DFT results

Calculations on Y incorporated on the Ti sublattice (YTi) in Ti2Ag in No. 139 (1 in 18) with r²SCAN+SOC yield a density of states within about 0.4 eV of the Fermi energy of 0.672 states/eV per atom.

With optB88-vdW, we obtain for Mg3IrZn8 in No. 156 a density of states within about 0.4 eV of the Fermi energy of 0.270 states/eV per atom.

Calculations on Pd incorporated on the Ag sublattice (PdAg) (site 3 of 4) in Ba3Ag8 in No. 71 (6.25% Pd) with HSE yield a density of states within about 0.4 eV of the Fermi energy of 0.319 states/eV per atom.

Calculations on HfMo3S4Te2Se2 in No. 8 with GGA-PBEsol yield a density of states within about 0.4 eV of the Fermi energy of 0.414 states/eV per atom and a ΔE_mix vs. Imm2 Hf2S2TeSe and Imm2 Mo2S2TeSe of 25.84 meV per atom.